crystal & system & functional & remark & result \\
\hline
single gas-phase pair of neutral H and O atoms & lowest-energy state found, with respect to the isolated atoms & scalar-relativistic PBE0 & not checked against measurements & E_int at R = 0.6 Å 4.725 eV; E_int at R = 0.7 Å -0.926 eV; E_int at R = 0.8 Å -3.473 eV \\
single gas-phase pair of neutral Zn and Kr atoms & lowest-energy state found, with respect to the isolated atoms & scalar-relativistic Hartree-Fock & not checked against measurements & E_int at R = 0.25 Å 10953.9 eV; E_int at R = 0.3 Å 7149.4 eV; E_int at R = 0.35 Å 4740.2 eV; E_int at R = 0.4 Å 3298.7 eV; E_int at R = 0.45 Å 2377.1 eV; E_int at R = 0.5 Å 1729.8 eV \\